Calculated properties

Within Boltzmann transport at a constant relaxation time (r²SCAN's bands fitted to HSE06's, with spin-orbit coupling), CoPTe (P213) (temperature: 600, bands: hse06, doping: 21) is found to have a thermoelectric power for 10²¹ electrons/cm³ at 600 K assuming a constant relaxation time of -166 uV/K, an inertial (conductivity) effective mass at 10²¹ electrons/cm³ and 600 K of 1.52 m₀, an n-type Fermi surface complexity factor Nv*K* (10²¹ cm⁻³, 600 K) of 3.6, a peak thermoelectric power factor (PF) for electrons at 600 K with a constant relaxation time of 10 fs of 51.1 μW/(cm K²), a (S²σ)_max for electron doping along the highest-PF axis (CRTA, τ = 10 fs, T = 600 K) of 51.1 μW/(cm K²) and an n-type power factor anisotropy at 600 K (best-axis peak over worst-axis value at the same doping) of 1.0.
PRhTe (P213) (temperature: 600, bands: hse06, doping: 21) was studied in Boltzmann transport at a constant relaxation time (r²SCAN's bands fitted to HSE06's, with spin-orbit coupling), where its thermoelectric power for 10²¹ electrons/cm³ at 600 K assuming a constant relaxation time equals -174 uV/K, its inertial (conductivity) effective mass at 10²¹ electrons/cm³ and 600 K equals 1.42 m₀, its n-type Fermi surface complexity factor Nv*K* (10²¹ cm⁻³, 600 K) equals 4.4, its peak thermoelectric power factor (PF) for electrons at 600 K with a constant relaxation time of 10 fs equals 60.0 μW/(cm K²), its (S²σ)_max for electron doping along the highest-PF axis (CRTA, τ = 10 fs, T = 600 K) equals 60.0 μW/(cm K²) and its n-type power factor anisotropy at 600 K (best-axis peak over worst-axis value at the same doping) equals 1.0.
alpha-GeTe was studied in Boltzmann transport at a constant relaxation time (r²SCAN's bands fitted to HSE06's, with spin-orbit coupling), where its thermoelectric power for 10²¹ electrons/cm³ at 600 K assuming a constant relaxation time equals -124 uV/K, its inertial (conductivity) effective mass at 10²¹ holes/cm³ and 600 K equals 0.24 m₀, its Seebeck coefficient at 600 K and a hole concentration of 10²¹ cm⁻³ in the constant relaxation time approximation equals 67 uV/K, its n-type power factor anisotropy at 600 K (best-axis peak over worst-axis value at the same doping) equals 1.2, its ratio of the maximum p-type power factor along the best axis to the worst-axis power factor at the same carrier concentration and 600 K equals 2.2 and its n-type Fermi surface complexity factor Nv*K* (10²¹ cm⁻³, 600 K) equals 29.6.
AgOScSe (P4/nmm) (temperature: 600, bands: hse06, doping: 21) was studied in Boltzmann transport at a constant relaxation time (r²SCAN's bands fitted to HSE06's, with spin-orbit coupling), where its thermoelectric power for 10²¹ electrons/cm³ at 600 K assuming a constant relaxation time equals -112 uV/K, its inertial (conductivity) effective mass at 10²¹ electrons/cm³ and 600 K equals 0.86 m₀, its n-type Fermi surface complexity factor Nv*K* (10²¹ cm⁻³, 600 K) equals 3.7, its peak thermoelectric power factor (PF) for electrons at 600 K with a constant relaxation time of 10 fs equals 41.2 μW/(cm K²), its (S²σ)_max for electron doping along the highest-PF axis (CRTA, τ = 10 fs, T = 600 K) equals 71.9 μW/(cm K²) and its n-type power factor anisotropy at 600 K (best-axis peak over worst-axis value at the same doping) equals 2.5.
Within Boltzmann transport at a constant relaxation time (r²SCAN's bands fitted to HSE06's, with spin-orbit coupling), As4S3 (R3m) (temperature: 600, bands: hse06, doping: 21) is found to have a thermoelectric power for 10²¹ electrons/cm³ at 600 K assuming a constant relaxation time of -80 uV/K, an inertial (conductivity) effective mass at 10²¹ electrons/cm³ and 600 K of 1.48 m₀, an n-type Fermi surface complexity factor Nv*K* (10²¹ cm⁻³, 600 K) of 0.9, a peak thermoelectric power factor (PF) for electrons at 600 K with a constant relaxation time of 10 fs of 15.1 μW/(cm K²), a (S²σ)_max for electron doping along the highest-PF axis (CRTA, τ = 10 fs, T = 600 K) of 23.8 μW/(cm K²) and an n-type power factor anisotropy at 600 K (best-axis peak over worst-axis value at the same doping) of 3.2.
Within Boltzmann transport at a constant relaxation time (r²SCAN's bands fitted to HSE06's, with spin-orbit coupling), BiCa2O6Sb (P21/c) (temperature: 600, bands: hse06, doping: 21) is found to have a thermoelectric power for 10²¹ electrons/cm³ at 600 K assuming a constant relaxation time of -85 uV/K, an inertial (conductivity) effective mass at 10²¹ electrons/cm³ and 600 K of 1.20 m₀, an n-type Fermi surface complexity factor Nv*K* (10²¹ cm⁻³, 600 K) of 1.4, a peak thermoelectric power factor (PF) for electrons at 600 K with a constant relaxation time of 10 fs of 17.8 μW/(cm K²), a (S²σ)_max for electron doping along the highest-PF axis (CRTA, τ = 10 fs, T = 600 K) of 24.2 μW/(cm K²) and an n-type power factor anisotropy at 600 K (best-axis peak over worst-axis value at the same doping) of 2.0.
BaSrO2 (R-3m) (temperature: 600, bands: hse06, doping: 21) was studied in Boltzmann transport at a constant relaxation time (r²SCAN's bands fitted to HSE06's, with spin-orbit coupling), where its thermoelectric power for 10²¹ electrons/cm³ at 600 K assuming a constant relaxation time equals -71 uV/K, its inertial (conductivity) effective mass at 10²¹ electrons/cm³ and 600 K equals 0.55 m₀, its n-type Fermi surface complexity factor Nv*K* (10²¹ cm⁻³, 600 K) equals 3.3, its peak thermoelectric power factor (PF) for electrons at 600 K with a constant relaxation time of 10 fs equals 30.0 μW/(cm K²), its (S²σ)_max for electron doping along the highest-PF axis (CRTA, τ = 10 fs, T = 600 K) equals 31.3 μW/(cm K²) and its n-type power factor anisotropy at 600 K (best-axis peak over worst-axis value at the same doping) equals 1.1.
marcasite FeS2 (Pnnm) (temperature: 600, doping: 21) was studied in a constant relaxation time in r²SCAN with spin-orbit coupling, where its thermoelectric power for 10²¹ electrons/cm³ at 600 K assuming a constant relaxation time equals -243 uV/K and its Seebeck coefficient at 600 K and a hole concentration of 10²¹ cm⁻³ in the constant relaxation time approximation equals 216 uV/K.
Within Boltzmann transport at a constant relaxation time (r²SCAN's bands fitted to HSE06's, with spin-orbit coupling), AgCu3O2 (I4132) (temperature: 600, bands: hse06, doping: 21) is found to have a thermoelectric power for 10²¹ electrons/cm³ at 600 K assuming a constant relaxation time of -51 uV/K, an inertial (conductivity) effective mass at 10²¹ electrons/cm³ and 600 K of 0.92 m₀, an n-type Fermi surface complexity factor Nv*K* (10²¹ cm⁻³, 600 K) of 0.9, a peak thermoelectric power factor (PF) for electrons at 600 K with a constant relaxation time of 10 fs of 10.2 μW/(cm K²), a (S²σ)_max for electron doping along the highest-PF axis (CRTA, τ = 10 fs, T = 600 K) of 10.2 μW/(cm K²) and an n-type power factor anisotropy at 600 K (best-axis peak over worst-axis value at the same doping) of 1.0.
Within Boltzmann transport at a constant relaxation time (r²SCAN's bands fitted to HSE06's, with spin-orbit coupling), PbRaSr2Te4 (Cmmm) (temperature: 600, bands: hse06, doping: 21) is found to have a thermoelectric power for 10²¹ electrons/cm³ at 600 K assuming a constant relaxation time of -70 uV/K, an inertial (conductivity) effective mass at 10²¹ electrons/cm³ and 600 K of 0.72 m₀, an n-type Fermi surface complexity factor Nv*K* (10²¹ cm⁻³, 600 K) of 2.2, a peak thermoelectric power factor (PF) for electrons at 600 K with a constant relaxation time of 10 fs of 16.7 μW/(cm K²), a (S²σ)_max for electron doping along the highest-PF axis (CRTA, τ = 10 fs, T = 600 K) of 35.9 μW/(cm K²) and an n-type power factor anisotropy at 600 K (best-axis peak over worst-axis value at the same doping) of 8.3.
pyrite-type As2Ni (temperature: 600, bands: hse06, doping: 21) was studied in Boltzmann transport at a constant relaxation time (r²SCAN's bands fitted to HSE06's, with spin-orbit coupling), where its thermoelectric power for 10²¹ electrons/cm³ at 600 K assuming a constant relaxation time equals 12 uV/K, its inertial (conductivity) effective mass at 10²¹ electrons/cm³ and 600 K equals 0.51 m₀, its n-type Fermi surface complexity factor Nv*K* (10²¹ cm⁻³, 600 K) equals 3.8, its Seebeck coefficient at 600 K and a hole concentration of 10²¹ cm⁻³ in the constant relaxation time approximation equals 51 uV/K, its inertial (conductivity) effective mass at 10²¹ holes/cm³ and 600 K equals 0.28 m₀ and its p-type Fermi surface complexity factor Nv*K* (10²¹ cm⁻³, 600 K) equals 14.9.
beta-O2Pt (Pnnm) (temperature: 600, bands: hse06, doping: 21) was studied in Boltzmann transport at a constant relaxation time (r²SCAN's bands fitted to HSE06's, with spin-orbit coupling), where its thermoelectric power for 10²¹ electrons/cm³ at 600 K assuming a constant relaxation time equals -209 uV/K, its inertial (conductivity) effective mass at 10²¹ electrons/cm³ and 600 K equals 1.40 m₀, its n-type Fermi surface complexity factor Nv*K* (10²¹ cm⁻³, 600 K) equals 7.1, its peak thermoelectric power factor (PF) for electrons at 600 K with a constant relaxation time of 10 fs equals 87.8 μW/(cm K²), its (S²σ)_max for electron doping along the highest-PF axis (CRTA, τ = 10 fs, T = 600 K) equals 97.0 μW/(cm K²) and its n-type power factor anisotropy at 600 K (best-axis peak over worst-axis value at the same doping) equals 1.2.